crystal, space group, system, theory, remark, result
a-InGaZnO4 cooled at a rate of 270 × 10¹² K/s, -, "O atom (of a hydroxyl; neighbours Zn at 2.06 Å (which has 4 O), In at 2.11 Å (5 O), Zn at 2.26 Å (5 O); H at 0.978 Å; 0.98 Å from the defect) at interstitial H (charge +1; as a hydroxyl; nearest metals Zn at 2.2 Å, Ga at 2.4 Å, Zn at 2.6 Å, Zn at 2.7 Å and In at 2.7 Å)", LAK ΔSCF on r2SCAN geometries, "a learned potential made the glass; without the cell's charged background, about 0.2 eV higher per unit of positive charge", O 1s core-level shift (CLS) from the mean O binding energy in the pristine film 1.36 eV
α-quartz silicon(IV) oxide, P3221, "nearest-neighbor Ge_Si–N_O pair, charge -1, atom: O with 1 Si at 1.60 Å and 1 Ge at 1.79 Å, 1.8 Å from the defect", r2SCAN ΔSCF, such values missed their lab check, O 1s core-level shift relative to the perfect crystal -1.79 eV; O 1s initial-state CLS vs. defect-free bulk -1.32 eV; core-hole screening component of the oxygen 1s XPS chemical shift vs. the defect-free crystal -0.47 eV